Q: What does DD-PBE0 give for barium substituting for lanthanum in K2AcLaS4 (P2/m) (sublattice concentration 1/4) (remark: doubtful: the run may have ended in a false, metastable or unconverged electronic or spin state)?
A: The computed widest gap near the Fermi level is 3.654 eV, the computed gap between filled and empty levels is 0.000 eV and the largest spin moment on one atom is 0.117 μB.

Task: estimate the r2SCAN meta-GGA result for a thin (001)-oriented layer of VFe2Pt2 (thickness ≈ 8 Å, indexed as {110} in the underlying tetragonal cell, Ni substituted for the outermost Pt) (remark: doubtful).
Answer: density of states within about 0.2 eV of the Fermi level 0.941 states/eV per atom, spin polarisation near the Fermi level -52.00 % and largest spin moment on one atom 3.013 μB

Q: What does DFT (PBEsol) give for Sr2Ir2CuSi3 (Amm2)?
A: The density of states within about 0.2 eV of the Fermi level is 0.483 states/eV per atom, the shear modulus (Hill average) is 63.56 GPa, the Young's modulus (Hill average) is 160.5 GPa, the Poisson's ratio (Hill average) is 0.263, the longitudinal speed of sound in a polycrystal is 4.990 km/s and the transverse speed of sound in a polycrystal is 2.831 km/s.

Q: What does r2SCAN meta-GGA give for the (100) face of CaPtGeSi2 (I4mm) (t_film = 6.4 Å)?
A: The mean distance to the nearest neighbour is 2.548 Å, the distance between the film's outermost nuclei is 4.538 Å and the shortest distance between two atoms is 2.320 Å.

Task: estimate the r2SCAN+D4 result for cubic mercury telluride (F-43m).
Answer: computed gap between filled and empty levels 0.000 eV

Task: estimate the HSE06 hybrid DFT result for the (100) face of strontium trisulfide (P-421m) (t_film = 13.3 Å).
Answer: computed band gap 2.45 eV

Q: What does HISS give for the (010) face of lithium azide (LiN3) (C2/m) (t_film = 6.6 Å)?
A: The electron affinity is 1.14 eV.

Q: What does r2SCAN meta-GGA give for the (010) face of NiCu2Al2 (Cm) (t_film = 3.5 Å)?
A: The mean distance to the nearest neighbour is 2.422 Å, the distance between the film's outermost nuclei is 1.955 Å and the shortest distance between two atoms is 2.374 Å.

Q: What does r2SCAN meta-GGA give for CdCuSi2P4 (I-4)?
A: The formation energy is -0.19 eV/atom.

Q: What does PBEsol+DMFT give for gallium substituting for zinc in La2FeZnC (P4/mmm) (sublattice concentration 1/6)?
A: The largest lasting moment of a d shell in the paramagnet is 0.660 μB and the largest instantaneous moment of a d shell is 1.925 μB.

Task: estimate the HSE06 hybrid DFT result for a neutral silicon interstitial in PtAl4Si (R-3m) (24 atoms per supercell, pure elements as reference) (remark: doubtful: it includes the strain energy of another functional's geometry).
Answer: formation energy 1.68 eV

Task: estimate the HSE06 hybrid DFT result for the (110) face of Co5CuGa4 (P4/mmm) (t_film = 8.0 Å).
Answer: density of states within about 0.2 eV of the Fermi level 0.157 states/eV per atom, spin polarisation near the Fermi level 53.82 % and largest spin moment on one atom 1.970 μB

Task: estimate the r2SCAN meta-GGA result for the (100) face of Rb3O4F (I4/mmm) (t_film = 6.1 Å).
Answer: work function 3.80 eV

Task: estimate the TASK result for ordered Ga0.625Al0.375P (Pm).
Answer: computed widest gap near the Fermi level 2.388 eV and computed gap between filled and empty levels 2.388 eV

Task: estimate the r2SCAN+rVV10 result for the (100) surface of BaPdAlSi2 (I-4m2) (6.4 Å film).
Answer: density of states within about 0.2 eV of the Fermi level 0.518 states/eV per atom

Task: estimate the DFT (PBEsol) result for P substituting for Sb in GaAl5As5Sb (P3m1) (1 in 4).
Answer: substitution energy -1.10 eV

Task: estimate the SevenNet-l3i5 (machine-learned potential) result for the (010) surface of HfPt3Pd4 (Immm) (9.9 Å film).
Answer: surface energy 1.55 J/m2

Task: estimate the r2SCAN meta-GGA result for the neutral aluminum vacancy (next to 4 P) in In5Al2N2P5 (Imm2) (28 atoms per supercell, pure elements as reference).
Answer: formation energy 4.86 eV

Task: estimate the HSE06 hybrid DFT result for EuHfS3 (Pnma).
Answer: largest spin moment on one atom 6.878 μB

Q: What does HSE06 hybrid DFT give for the (11-20) face of MgTlO6I (P312) (t_film = 5.2 Å)?
A: The computed band gap is 3.15 eV.

Q: What does DFT (PBEsol) give for a thin (10-10)-oriented layer of LaPtPdIn (roughly 8 Å in thickness, outermost La sites occupied by Ce)?
A: The computed band gap is 0.00 eV.

Task: estimate the MS1 result for the neutral oxygen vacancy (next to 1 Nb and 1 Ti) in Ba3NbTi2O9 (P-3m1) (30 atoms per supercell, pure elements as reference) (remark: doubtful: it includes the strain energy of another functional's geometry).
Answer: formation energy 6.40 eV

Task: estimate the MS-PBEl result for the (100) face of YScSb (P4/nmm) (t_film = 8.6 Å) (remark: doubtful: it includes the strain energy of another functional's geometry).
Answer: surface energy 1.16 J/m2

Q: What does HSE06 hybrid DFT give for the (11-20) surface of LiYPo2 (R-3m) (13.1 Å film)?
A: The electron affinity is 3.38 eV.

Q: What does HSE06 hybrid DFT give for the (001) face of YNiAl3 (Pnma) (t_film = 15.8 Å)?
A: The work function is 2.96 eV.

Task: estimate the HSE06 hybrid DFT result for iodine substituting for tellurium (site 3 of 3) in Ag3VTe4 (Pmn21) (sublattice concentration 1/16).
Answer: computed gap between filled and empty levels 0.075 eV, net spin moment of the cell 1 μB and largest spin moment on one atom 1.937 μB

Task: estimate the r2SCAN meta-GGA result for CoNiAl (I41md).
Answer: density of states within about 0.4 eV of the Fermi level 0.613 states/eV per atom, spin polarisation near the Fermi level -33.44 % and largest spin moment on one atom 1.731 μB

Task: estimate the r2SCAN meta-GGA result for the neutral nitrogen vacancy (site 2 of 3) in In4N3As (P3m1) (32-atom supercell).
Answer: mean outward shift of the defect site's first shell of neighbours -0.090 Å and largest shift of a host atom 0.277 Å

Q: What does r2SCAN+D3(BJ) give for tin substituting for sulfur in germanium disulfide (P42/nmc) (sublattice concentration 1/16)?
A: The lattice constant a is 3.502 Å, the lattice constant c is 11.41 Å, the mean distance from the doped site to its 2 nearest neighbours is 2.690 Å and the change in volume per atom is 5.486 %.

Q: What does r2SCAN meta-GGA give for V2WSi5Ge (C2)?
A: The density of states within about 0.4 eV of the Fermi level is 0.389 states/eV per atom and the energy of mixing from V2WSi6 and V2WGe6 in the C222 structure is 20.78 meV/atom.

Task: estimate the rMS-RPBEl result for the (110) face of SrLaCoH6 (F-43m) (t_film = 7.7 Å).
Answer: density of states within about 0.2 eV of the Fermi level 0.194 states/eV per atom, spin polarisation near the Fermi level 96.76 % and largest spin moment on one atom 1.248 μB

Q: What does DFT (PBEsol) give for the (110) surface of Ba2LaRhO6 (Fm-3m) (6.0 Å film)?
A: The largest spin moment on one atom is 0.818 μB.